| Formula | Space group | Method | Density of states within about 0.2 eV of the Fermi level [states/eV per atom] | Mean Fermi velocity [10⁵ m/s] | Shear modulus (Hill average) [GPa] | Young's modulus (Hill average) [GPa] | Elastic constant C11 [GPa] | Elastic constant C12 [GPa] |
|---|---|---|---|---|---|---|---|---|
| RuNiAl2 | P4/mmm | HSE06 | 0.219 | 7.696 | 115.2 | 288.1 | 331.2 | 137.4 |